DFT results

- FrCuF3 [I4/mcm, No. 140], substitutional Au impurity at the Cu site (Au_{Cu}), site fraction 1/6: PET-MAD-S 1.6 (machine-learned potential) substitutional energy 1.61 eV
- TiNbRu2 [P4/mmm, No. 123], substitutional vanadium impurity at the Nb site, site fraction 1/8: r2SCAN meta-GGA substitutional energy 0.02 eV
- Ga3P2As [P3m1, No. 156], substitutional Sn impurity at the Ga site (Sn_{Ga}) (site 2 of 6), site fraction 1/24: r2SCAN meta-GGA substitutional energy 1.86 eV
- Fe2Al3Si [Fd-3m], Tl substituting for Al, 1 in 12: MS-B86bl (remark: doubtful: it includes the strain energy of another functional's geometry) substitutional energy 2.07 eV
- Rb2Ag2GeS4 [C2/c, No. 15], substitutional Cd impurity at the Ag site (Cd_{Ag}) (site 1 of 2), site fraction 1/8: optPBE-vdW (remark: doubtful: it includes the strain energy of another functional's geometry) substitutional energy 0.74 eV
- Ba2Au6ZnGa [R-3m, No. 166], substitutional Si impurity at the Ga site (Si_{Ga}), site fraction 1/4: HSE06 hybrid DFT (remark: doubtful: it includes the strain energy of another functional's geometry) substitutional energy 0.15 eV
- Sr2PdIn2Sn4 [I4/mmm, No. 139], substitutional La impurity at the Sr site (La_{Sr}), site fraction 1/8: DFT-LDA (remark: doubtful: it includes the strain energy of another functional's geometry) substitutional energy -0.40 eV
- Mg2SiO4 [P-3m1, No. 164], substitutional Ir impurity at the Mg site (Ir_{Mg}) (site 1 of 2), site fraction 1/12: SCAN+rVV10 substitutional energy 8.83 eV
- WSTe, substitutional As impurity at the Te site (As_{Te}) in a sheet, site fraction 1/12: DFT (PBEsol) substitutional energy 0.82 eV
- YAl6 [P4/nbm, No. 125], substitutional La impurity at the Y site (La_{Y}), site fraction 1/4: WC (remark: doubtful: it includes the strain energy of another functional's geometry) substitutional energy -0.08 eV
- 1T-HfS2 [P-3m1, No. 164], substitutional Ga impurity at the Hf site (Ga_{Hf}), site fraction 1/9: r²SCAN+D3(BJ) substitutional energy 5.07 eV
- In4GaP4Sb [Cm, No. 8], substitutional Se impurity at the P site (Se_{P}) (site 2 of 4), site fraction 1/12: MACE-MPA-0 (machine-learned potential) substitutional energy -0.27 eV
- SrMgCu2Ga2 [C2/m, No. 12], substitutional Zn impurity at the Mg site (Zn_{Mg}), site fraction 1/4: DFT (PBEsol) substitutional energy 0.36 eV
- Pt2Ni12Ge7 [P-6, No. 174], substitutional Si impurity at the Ge site (Si_{Ge}) (site 1 of 3), site fraction 1/14: DFT (PBEsol) substitutional energy -0.68 eV
- ordered K1.5Na0.5CuP [No. 6], Rb at the K position (site 2 of 3), substituted fraction x = 1/12: HSE06 hybrid DFT (remark: doubtful: it includes the strain energy of another functional's geometry) substitutional energy 0.21 eV
- BaGa4 [I4/mmm, No. 139], substitutional Sr impurity at the Ba site (Sr_{Ba}), site fraction 1/5: DFT (PBEsol) substitutional energy 0.21 eV